Simulation summary

Compound; Symmetry; Case; Method; Result; lab value
filled skutterudite Fe4CeP12; Im-3; -; DFT (r2SCAN); "band gap pressure coefficient 9.9 meV/GPa; calculated band-gap deformation potential dE_g/d ln V -1.67 eV; calculated volume deformation potential of the minimum direct band gap -2.24 eV; bulk modulus 169 GPa"; bulk modulus = 162 GPa (filled skutterudite, high-pressure X-ray diffraction)
In3CoLa4; P4/mmm; -; DFT (r2SCAN); "interband part of Im ε(ω) at a photon energy of 3 eV 12; interband part of Im ε(ω) at a photon energy of 5 eV 6.5"; -
AuRh2Mg3Y3; P-62m; -; DFT (r2SCAN); "real part of the dielectric function at 633 nm -1.7; imaginary relative permittivity (2nk) at 633 nm 20"; -
Zn8CaLi3; P3m1; -; DFT (r2SCAN); volume 16 Å³ per atom; -
Mg2MnP2O8; P21/c; -; r²SCAN+U; m_e* 0.51 m0; -
AgMgBaSb2; I-4m2; -; r²SCAN+rVV10; "principal component of the electric field gradient at the barium site 3.27 ×10²¹ V/m²; asymmetry parameter of the electric field gradient at Ba 0.00; magnitude of C_Q(Ba) 18.7 MHz; max. NQR freq. (Ba) 9.34 MHz; principal component of the electric field gradient at the magnesium site 0.15 ×10²¹ V/m²; asymmetry parameter of the electric field gradient at Mg 0.00"; -
YTlCs2Br6; P21/c; -; r²SCAN+rVV10; "n-type DOS effective mass 1.1 m0; CB effective density of states at 300 K 2.9e+19 cm⁻³; ΔE to next CB 0.00 eV; valence-band hole effective mass 1.4 m0; density of states effective mass of holes 2.2 m0; N_v at 300 K 7.9e+19 cm⁻³"; -
Ti3In4Br12; Cm; -; r²SCAN+U+rVV10 shifted to the HSE06 gap; "refractive index at 589 nm nearly normal to the ab plane 1.80; b-axis refractive index at 589 nm 2.27; index of refraction at 3° to the a-axis for a wavelength of 589 nm 2.28"; -
Sn3Pd12Mo; P4/mmm; 119Sn Mössbauer spectrum; DFT (r2SCAN); mean IS (vs. CaSnO3 or SnO2) 1.67 mm/s; -
Mg6GaO8; Fm-3m; -; DFT (r2SCAN); "saturation magnetisation μ_0M_s 0.079 T; P(E_F) -100 %"; -
Ag2Cr2TiSe6; P-31m; -; DFT (r2SCAN); calculated energy band gap 0.5 eV; -
PtKCsF6; P-31c; -; r²SCAN shifted to the HSE06 gap with spin–orbit coupling; "refractive index perpendicular to the c axis at 589 nm 1.48; refractive index n_c at 589 nm 1.47"; -
SnGa6Mg; Amm2; -; DFT (r2SCAN); "real part of the dielectric function at 633 nm -49; imaginary relative permittivity (2nk) at 633 nm 25"; -
BaSbF5; Pbcm; -; DFT (r2SCAN); "5p-projected electron count per Ba site in the occupied bands 6.0; normalized first moment of the occupied Ba 5p projected density of states about the VBM -10.11 eV; 5s-projected electron count per Sb site in the occupied bands 1.6; normalized first moment of the occupied Sb 5s projected density of states about the VBM -5.04 eV; 5p-projected electron count per Sb site in the occupied bands 1.2; normalized first moment of the occupied Sb 5p projected density of states about the VBM -3.61 eV"; -
V2NiGa; Immm; -; DFT (r2SCAN); "3d-projected electron count per V site in the occupied bands 4.0; DOS-weighted average of E − E_F over occupied V 3d states -1.57 eV; 3d-projected electron count per Ni site in the occupied bands 8.8; DOS-weighted average of E − E_F over occupied Ni 3d states -2.16 eV; 4s-projected electron count per Ga site in the occupied bands 1.2; DOS-weighted average of E − E_F over occupied Ga 4s states -7.28 eV"; -
Al6Cu5Pd; Cmmm; -; DFT (r2SCAN); "average Bader charge of Pd -2.39 e; average Bader charge of Cu -1.41 e; average Bader charge of Al 1.57 e"; -
Ti4K4OI12; Cm; -; r²SCAN+U+rVV10; "minimum Ti–O interatomic distance 2.02 Å; minimum Ti–I interatomic distance 2.84 Å; minimum K–I interatomic distance 3.47 Å"; -
Th4GeAsTe2; P2/m; -; r²SCAN+rVV10; "principal component of the electric field gradient at the germanium site 2.00 ×10²¹ V/m²; asymmetry parameter of the electric field gradient at Ge 0.20; magnitude of C_Q(Ge) 9.49 MHz; max. NQR freq. (Ge) 1.58 MHz; principal component of the electric field gradient at the arsenic site 1.77 ×10²¹ V/m²; asymmetry parameter of the electric field gradient at As 0.34"; -
AlCoCe; C2/m; -; DFT (r2SCAN); "principal component of the electric field gradient at the cobalt site 17.4 ×10²¹ V/m²; asymmetry parameter of the electric field gradient at Co 0.05; magnitude of C_Q(Co) 177 MHz; max. NQR freq. (Co) 37.9 MHz; principal component of the electric field gradient at the aluminum site 2.01 ×10²¹ V/m²; asymmetry parameter of the electric field gradient at Al 0.82"; -
Rh2Ca3Ge4; C2/m; -; DFT (r2SCAN); volume 21 Å³ per atom; -
C14H7NaO8; P-1; -; r²SCAN+rVV10; "intralayer electron effective mass 4.4 m0; n-type DOS effective mass 3.7 m0; CB effective density of states at 300 K 1.8e+20 cm⁻³; ΔE to next CB 0.25 eV; valence-band hole effective mass 7.0 m0; hole effective mass parallel to the layers 5.2 m0"; -
Cs4Ca3Cl10; I4/mmm; -; r²SCAN+rVV10; "effective hole mass parallel to the ab plane 4.2 m0; effective mass of holes in the c direction 15 m0"; -
Ga4Nb2Zr; I4/mmm; -; DFT (r2SCAN); "wavelength of the dip in reflectivity 550 nm; reflectance at the local minimum of the reflection spectrum 45 %"; -
Rb2Cu3ZnF12; R-3m; -; DFT (r2SCAN); total magnetic moment per atom 0.1 Bohr magnetons per atom; -